| Crystal | Symmetry | Case | experimental value | Method | Remark | Result |
|---|---|---|---|---|---|---|
| CaIr3Si2 | P6/mmm | - | - | DFT-r2SCAN | - | volume 16 Å³ per atom |
| Sr2MnRuO6 | #87 | - | - | DFT-r2SCAN | the magnetic order is undecided | net moment 0.0 μB per atom |
| MnInZrF9 | #156 | - | - | DFT-r2SCAN | - | volume 18 Å³ per atom |
| Rb3CuF5 | #71 | - | - | DFT-r2SCAN | - | volume 18 Å³ per atom |
| TlAuO | #65 | - | - | rev-vdW-DF2 | - | volume 29 Å³ per atom |
| Rb2Ra2V3F12 | P-3m1 | - | - | r2SCAN+rVV10 | - | calculated band gap 2.6 eV |
| Y2Pt3Zn14 | #166 | - | - | DFT-r2SCAN | - | calculated band gap 0.0 eV |
| CuPt-ordered InSb0.5As0.5 | - | - | - | DFT-PBE | - | net moment 0.0 μB per atom |
| EuAu4Si2 | Cmmm | - | - | DFT-r2SCAN | - | volume 19 Å³ per atom |
| α-Zr2N2S | - | - | - | diffusion Monte Carlo on cohesion (with LDA's fixed nodes) | - | cohesive energy by diffusion Monte Carlo 6.94 eV per atom |
| AgTaF9 | P1 | - | - | r2SCAN+rVV10 | the magnetic order is undecided | largest atomic moment 0.52 μB; magnetisation 0.08 T; lead of parallel spins over the best other order 0.0 meV per magnetic atom |
| Na2LaGdTe4 | #10 | - | - | r2SCAN+rVV10 | - | energy of formation -1.6 eV per atom |
| Mg2ScO2(BO3) | #10 | - | - | DFT-r2SCAN | - | energy of formation -3.1 eV per atom |
| Bi2Al5Se8Br5 | #156 | - | - | r2SCAN+D4 | - | energy of formation -0.9 eV per atom |
| AcBC2N2 | #15 | - | - | DFT-PBEsol | - | energy of formation -0.3 eV per atom |
| Mn2Ni2GeAs | #115 | - | - | DFT-PBE | - | energy of formation -0.2 eV per atom |
| CeNi2Al5 | #71 | - | - | DFT-r2SCAN | - | calculated band gap 0.0 eV |
| beta-KSiH3 | #62 | - | - | DFT-r2SCAN | - | energy of formation -0.2 eV per atom |
| TiGe2O6 | Pnnm | - | - | DFT-r2SCAN | - | electronic permittivity by r2SCAN 4.93 |
| KCoF3 | Pm-3m | - | KCoF3 (cubic perovskite, Pm-3m): density = 3.821 g/cm³ (298 K, X-ray density) | r2SCAN+U | - | density 3.84 g/cm³; energy above competing phases -28 meV/atom |
| LaCuF6 | #166 | - | - | DFT-r2SCAN | - | shear modulus 41 GPa; Young's modulus 109 GPa |
| Li3N | #191 | - | - | DFT-PBE | - | net moment 0.0 μB per atom |
| AgSrF4 | I4/mcm | - | - | DFT-PBE | - | largest atomic moment 0.53 μB; magnetisation 0.00 T; lead of parallel spins over the best other order -6 meV per magnetic atom |
| TlBa2TaO6 | #225 | species: O2, start: crystal | - | DFT-PBE | - | energy to give off O2 1.67 eV per molecule; mass that the first step gives off as O2 1.6 % |
| CaVSbO6 | #143 | - | - | DFT-r2SCAN | - | density 4.52 g/cm³; energy above competing phases 88 meV/atom; cohesive energy 5.28 eV/atom |
| CaC2 | Immm | - | - | DFT-HSE06 | - | calculated band gap 3.8 eV |
| FeZrF6 | #12 | - | - | DFT-r2SCAN | - | volume 16 Å³ per atom |
| Sm2LuO4I | #63 | - | - | DFT-PBE | 4f levels left out | calculated band gap 4.1 eV |
| TiMn5Cu3Sn | #8 | - | - | r2SCAN+rVV10 | - | energy of formation 0.0 eV per atom |
| TlSiTe2 | Pbam | - | - | DFT-r2SCAN | - | volume 35 Å³ per atom |
| CaHf3Se6Cl2 | #166 | - | - | DFT-r2SCAN | - | density 5.70 g/cm³; energy above competing phases 22 meV/atom; cohesive energy 5.07 eV/atom |
| CoFe2ReN4 | #121 | - | - | DFT-r2SCAN | - | energy of formation 0.0 eV per atom |